Formula  System  Functional  Remark  Result
non-crystalline In-Zn oxide of metal composition In:Zn = 2:1  In atom (bonded to 5 O; 3.94 Å from the defect) at an O vacancy holding one H (charge -1; as H on metal; the missing O was bonded to 3 In and 1 Zn; nearest metals Zn at 1.8 Å, In at 1.8 Å, In at 2.2 Å, Zn at 2.9 Å and In at 3.2 Å)  r²SCAN  such values missed their lab check, which had only other elements; a learned potential made the glass; it may ionize in a larger cell; metals trap two of the electrons, and in HSE06 such forms are almost never as stable as charge +1  nuclear quadrupole interaction constant C_Q(¹¹⁵In) 324 MHz; quadrupolar asymmetry 0.20
Si30C10O55H30 supercell representing OSG (SiCOH) with 1 terminal methyl per 3 Si  one NH3 molecule, single-cell bottleneck, center-to-nearest-atom distance 1.92 Å in the pristine glass, closest approach 2.20 Å between N and H, evaluated at the transition state  r2SCAN+rVV10  the glass is a bond-switching model  highest harmonic frequency of the guest (host atoms fixed) 3580 cm^-1; 2nd highest harmonic eigenfrequency of the guest with the glass immobilised 3570 cm^-1; 3rd highest harmonic frequency from the guest-only partial Hessian 3450 cm^-1; 4th highest harmonic frequency from the guest-only partial Hessian 1640 cm^-1; 5th highest harmonic frequency from the guest-only partial Hessian 1640 cm^-1; 6th highest harmonic frequency from the guest-only partial Hessian 1060 cm^-1
body-centered cubic Mo  Ni–vacancy pair (Ni(Mo)–V(Mo)), most stable configuration on the diffusion path  RPBE  the same calculation in PBEsol missed its lab check  P_min, lowest principal value of the elastic dipole tensor P_ij (P > 0 for expansion) -15.3 eV; median of the three elastic dipole tensor eigenvalues (positive when the crystal tends to expand) -14.7 eV; largest principal value of the elastic dipole tensor (positive for lattice expansion) -14.7 eV
clean (110) surface of NiAl  F atom (bonded to C; one of 3 alike) of intact adsorbed CF3, θ = 1.08 nm⁻²  RPBE ΔSCF on r2SCAN+rVV10 geometries  its lab check passed, but had no case like this; at best metastable, as a reacted form is lower  F 1s XPS peak position on a Fermi-referenced binding-energy scale calibrated with one measured line 685.93 eV
PtF3 adsorbed on Si-terminated PtSi(011) (axes b < a < c)  -  detailed balance with unit sticking on RPBE//rev-vdW-DF2  the same calculation in rev-vdW-DF2 missed its lab check on binding energies; some starts fell apart, so it may be short-lived  log10(k_des/s⁻¹) at 200 °C -27.8; log10(k_des/s⁻¹) at 300 °C -19.9; log10(k_des/s⁻¹) at 400 °C -14.4
porous organosilicate glass (SiCOH) with a CH3:Si ratio of 2:3 (Si27C18O45H54 model)  reaction Si-O + NH3 → Si-NH2 + H-O of one molecule with one Si-O bond, mean value for 3 representative bonds  PBE0-D3(BJ) on r2SCAN+rVV10 geometries  barely checked against measurements; the glass is a bond-switching model; probably about 0.2 eV too low, to judge by coupled cluster on molecules  saddle-point energy (isolated molecule + pristine glass taken as zero) 1.62 eV; transition-state energy above the molecule's lowest state beside the bond 1.76 eV
gas-phase reaction Hf(NiPr2)(OMe)3 → Hf(OMe)3 + NiPr2  -  PBE0-D3(BJ)  -  R(Hf-N_LG) in the reactant, LG = leaving group 2.052 Å; total WMBO to the leaving ligand 0.92; relaxed force constant (1/compliance constant) of the scissile bond 285 N/m; sum of Bader atomic charges over the leaving ligand in the reactant -0.60 e; bond snapping energy (electronic, unrelaxed fragments) 401 kJ/mol
gaseous ZrCp(NEtMe)3  -  PBE0-D3(BJ)  -  shortest Zr-C bond length (center to ligand) 2.538 Å; longest Zr-C bond length, centre to ligand 2.584 Å; shortest Zr-N bond length (center to ligand) 2.050 Å; longest Zr-N bond length, centre to ligand 2.071 Å; IAO atomic charge at the Zr center 1.36 e; q_Bader(Zr), central atom 2.32 e
otherwise H-covered Si(001)-2×1, strained by +3.0% in its plane  reaction Cl* + H* → HCl(g) (recombinative desorption) with one atom from each of two neighbouring top atoms that aren't dimerised (SiH-Cl and SiH-H), 2.51 nm² cell  rev-vdW-DF2//r2SCAN+rVV10  not checked against measurements  energy of reaction to the separated products 0.96 eV; surface reaction energy excluding product desorption 0.84 eV; desorption energy of the gas-phase product 0.12 eV
amorphous InGaZnO4 of low density (5.24 g/cm³)  O atom (bonded to 2 In and 1 Zn; 3.93 Å from the defect) at an O vacancy holding one H (charge +1; as H on metal; the missing O was bonded to 1 In, 2 Ga and 1 Zn; nearest metals Ga at 2.0 Å, Ga at 2.0 Å, Zn at 2.1 Å, In at 2.4 Å and Zn at 3.7 Å)  r²SCAN  such values missed their lab check; a learned potential made the glass; the structure isn't a minimum in HSE06  oxygen-17 quadrupolar coupling C_Q 5.64 MHz; quadrupolar asymmetry 0.12
HfF4 adsorbed on amorphous Si3N4 with 4.3 NH2 and 4.3 NH per nm²  coverage 0.86 per nm², intact  r2SCAN+rVV10  not checked against measurements; one small patch, and a learned potential made the glass; the surface is metastable, as it has a lower form  adsorption energy, defined as E(adsorbate/surface) − E(surface) − E(free adsorbate) -2.20 eV
electron-induced ion-pair dissociation of gaseous B2Br4 into BBr2⁺ and BBr2⁻  parent molecule: diboron tetrabromide  B2GP-PLYP-D3(BJ)//ωB97X-D3(BJ)  not checked against measurements  0 K thermochemical threshold energy 9.88 eV
SiCl2F adsorbed on Si-terminated MnP-type RhSi(011) (axes b < a < c)  -  RPBE//rev-vdW-DF2  the same calculation in rev-vdW-DF2 missed its lab check; some starts fell apart, so it may be short-lived  formation energy with HF(g), SiH4(g), HCl(g) and H2(g) as reference species -2.77 eV
gas-phase reaction InCl2Br → InCl2 + Br  -  a collision-limit estimate on r2SCAN-D4//PBE0-D3(BJ)  not checked against measurements  log10 of an upper bound on the high-pressure rate constant in s⁻¹ at 200 °C -17.0; log10 of an upper bound on the high-pressure rate constant in s⁻¹ at 300 °C -11.1; log10 of an upper bound on the high-pressure rate constant in s⁻¹ at 400 °C -7.0
gas-phase reaction Ru(thd)2(CO)2 + H2 → RuH(thd)(CO)2 + Hthd  thd: 2,2,6,6-tetramethyl-3,5-heptanedionato  PBE0-D3(BJ)  not checked against measurements; oxidative addition wasn't searched  single-step enthalpy barrier at 298 K from separated reactants 148.5 kJ/mol; entropy of activation at 298 K and 1 bar (elementary step, from separated reactants) -104 J/(mol K)
α-cristobalite SiO2(101) with a single-silanol density of 4.9 nm⁻²  band of the Si-O stretch of OH bonded to Si (mixed with the motion of the slab's own bonds; 2 modes per cell) at the reacting site after the step O-MoCl4* + H2O → O-MoCl3(OH)* + HCl (earlier: MoCl5 binds at O-H and loses Cl as HCl), lateral cell size 1.6 nm²  r2SCAN+rVV10  such values missed their lab check in r2SCAN+rVV10; the product may have lower forms  intensity-weighted mean harmonic frequency 916 cm^-1; harmonic frequency with H replaced by D 925 cm^-1
xenon–mercury neutral-atom pair in isolation  lowest-lying state found, central collision (b = 0), energy in the centre-of-mass frame  scalar-relativistic LDA  not checked against measurements  r_min at 1 eV 2.583 Å; r_min at 3 eV 2.273 Å; r_min at 10 eV 1.921 Å; r_min at 30 eV 1.615 Å; r_min at 100 eV 1.303 Å; r_min at 300 eV 1.044 Å
gas-phase reaction CdMe → Cd + Me  -  ωB97M-V//PBE0-D3(BJ)  -  reaction enthalpy for bond cleavage at 298 K 51.3 kJ/mol; Gibbs free energy change of the reaction at 298 K and 1 bar 22 kJ/mol; Gibbs free energy change of the reaction at 500 K and 1 bar 2 kJ/mol; Gibbs free energy change of the reaction at 700 K and 1 bar -19 kJ/mol
aqueous conversion of [CoCl3(OH)(H2O)2]⁻ (octahedral, singlet) to [CoCl3(OH)]⁻ (tetrahedral, quintet)  water in the balanced reaction taken as liquid  ωB97M-V/SMD//B3LYP-D4 with 12 explicit outer waters and a learned potential's vibrations  not checked against measurements; unsure by about 10 kJ/mol  standard ΔG at 25 °C 13.0 kJ/mol
monoclinic HfO2  interstitial Co, charge +3, spin 1, about Ci symmetry, nucleus: O with 3 Hf at 2.07 to 2.08 Å, 3.64 Å from the atom with the most spin, mean of 2 alike  HSE06  -  ¹⁷O principal hyperfine coupling constant (smallest in magnitude) 0.15 MHz; ¹⁷O HFC principal value A_ii (second largest in magnitude) -0.22 MHz; principal component of A(¹⁷O) with the largest absolute value -1.97 MHz; A_iso^core(¹⁷O) 0.21 MHz
zinc-blende ZnS(110), with one H2S for each top Zn, a third of them split into SH and H  C atom (in C3H9Si; bonded to 3 H and Si; one of 3 alike) of the adsorbed product of the step S-H* + SiMe3(NMe2) → S-SiMe3* + HNMe2, θ = 0.82 nm⁻²  HSE06 ΔSCF on r2SCAN+rVV10 geometries  not checked against measurements; the surface is metastable, as it has a lower form; the product may have lower forms  C 1s core-level shift relative to C bonded to 3 H and one Si in gas-phase SiMe3(NMe2) -0.51 eV
Ta atom at the [1-210]-axis symmetric tilt grain boundary on the (10-12) plane of hcp Ru  most stable site, solute coverage of 1 atom per 0.69 nm²  r²SCAN  -  shortest Ta-Ru distance from the solute 2.60 Å; net Bader charge of the Ta solute 1.40 e; Voronoi atomic volume of segregated Ta 15.2 Å³
unsupported 5-cation-layer (111) slab cleaved from ferroelectric o-ZrO2 (Pca21)  polar axis along c, N-for-O substitution on the positive face and H⁺ adsorption on the negative face, 1 of each per 46 Å² cell  r2SCAN+rVV10  not checked against measurements  surface stress along the 7.17 Å cell edge (tensile positive) 3.54 N/m; surface stress perpendicular to the 7.17 Å cell edge (tensile positive) 2.96 N/m; abs. shear surface stress (along the 7.17 Å cell axis) 0.18 N/m
the gas-phase dissociation CuCl(thf)⁺ → Cu(thf) + Cl⁺  thf: tetrahydrofuran  ωB97M-V//ωB97X-D3(BJ)  not checked against measurements; the double hybrid and the other functionals disagree  dissociation energy (T = 0 K) 9.41 eV
non-crystalline In-Zn oxide of metal composition In:Zn = 1:5  O atom (bonded to 4 Zn; 3.09 Å from the defect) at an O vacancy (charge 0; the missing O was bonded to 4 Zn; nearest metals Zn at 1.7 Å, Zn at 1.9 Å, Zn at 2.1 Å, Zn at 2.8 Å and Zn at 2.9 Å)  r²SCAN  not checked against measurements; a learned potential made the glass; it may ionize in a larger cell; with the core hole its sign may differ  O 1s XPS binding energy shift (initial-state approximation) referenced to the mean of all O sites in the defect-free film -0.23 eV; change in the atom's initial-state O 1s binding energy on introducing the defect 0.08 eV
rupture of the silicon–carbon bond of the low-k organosilicate model compound SiF3-CH3 by the OH⁻ anion in an aqueous medium  1 M etchant, 4 more waters treated explicitly, associative channel  PBE0-D3(BJ)/SMD//B3LYP-D4  this method missed its lab check  free energy of the pre-reaction complex with respect to the isolated reactants at 25 °C 36.1 kJ/mol; free-energy difference at 25 °C (first intermediate, an adduct, minus separated reactants) -35.7 kJ/mol; Gibbs energy of the Si–O bond-forming transition state (TS2) at 25 °C measured from the reactants at infinite separation 12.6 kJ/mol; Gibbs energy ΔG of the 2nd intermediate (addition complex) relative to the infinitely separated reactants at 25 °C 9.3 kJ/mol; Gibbs energy of the third transition state relative to the separated reactants (Si-C breaks and H transfer, 25 °C) 99.0 kJ/mol; free energy of the product complex with respect to the isolated reactants at 25 °C -135.3 kJ/mol
single Ru atom on freestanding h-BN monolayer with a 21.8° tilt grain boundary of pentagon-heptagon (5-7) pairs containing N-N bonds  -  rev-vdW-DF2 on r2SCAN+rVV10 geometries  the same calculation in r2SCAN+rVV10 missed its lab check; the highest hop lies on one face, not in the crossing  energy at the penetration transition state, referenced to the free atom -0.22 eV; transition-state energy of through-layer migration, adatom on the pristine layer as reference 0.93 eV
blue gold (AuIn2)  structure optimized with r2SCAN  LAK + Boltzmann transport with a constant relaxation time  the same calculation in r2SCAN missed its lab check on Hall coefficients for a constant mean free path  ordinary low-field Hall coefficient R_H at 295 K (negative for electrons) 1.95 ×10⁻¹⁰ m³/C
Si dangling bond backed by two O and one Si near the SiO2/Si(110) interface  1.4 Å into the amorphous SiO2 from interface 1, total charge 0, reaction: Si-H + HF → Si-F + H2  r2SCAN + harmonic transition-state theory  one path at one site in one model; the products have a lower arrangement; only H's modes are counted; no tunnelling; not checked against measurements  reverse H/D kinetic isotope effect at 125 °C 2.1; reverse H/D kinetic isotope effect at 400 °C 2.0
Hf2Si with an amorphous structure  melt-and-quench method  PBEsol  not fully relaxed; a learned potential made the glass  density of states at the Fermi level 0.74 states/(eV atom); energy above the I4/mcm crystal 0.314 eV/atom
subsurface C_i in NbSi2(10-12) (Si termination)  areal carbon concentration 1.0 nm⁻², lowest-energy configuration with the atom 2.15–4.3 Å below the surface  BEEF-vdW on rescaled rev-vdW-DF2 geometries  the same calculation in rev-vdW-DF2 missed its lab check on pure metals  absorption energy (μ_C = E(CH4) − 2 E(H2), gas-phase references, exothermic negative) 3.58 eV; energy relative to adsorbed C 1.69 eV
gaseous SnClI  name: chloroiodotin  ωB97M-V//ωB97X-D3(BJ)  -  I 5p character of the orbital vacated on vertical ionization 54 %; Sn 5s character of the orbital vacated on vertical ionization 17 %; Sn 5p character of the orbital vacated on vertical ionization 15 %; Cl 3p character of the orbital vacated on vertical ionization 12 %; RMS radius of the orbital vacated by vertical ionization 2.3 Å